DFT results

Within PBE+D3(BJ), a two-dimensional structure of NbWS4 [Cm] (2 layers) is found to have a work function of 5.92 eV.

Within DFT (LDA), the (001) surface of RhSn [P213] (10.2 Å film) is found to have a work function of 4.66 eV.